At the B3LYP-D4/C-PCM level, TS2 of the aqueous GeH(SiH3)(OH)-SiH3 + H2O reaction assisted by H3PO4 (Ge–Si cleavage, cluster model of SiGe) (3 further explicit waters, etchant at 1 mol/L, direct path with no adduct; at this point: H transfer) shows a length of the Ge–Si bond to the leaving group of 4.184 angstrom and an absolute value of the imaginary frequency of 461 cm-1.